{"formula": "zinc-blende gallium antimonide", "sg": "F-43m, #216", "case": "zinc–hydrogen complex (Zn_Ga–H_i), 0 charge state, C_3v configuration", "xc": "r²SCAN", "length of the H–Sb bond at the defect center in a supercell of 64 lattice sites with single-k-point sampling [Å]": 1.737, "net μ_spin [μB]": 0}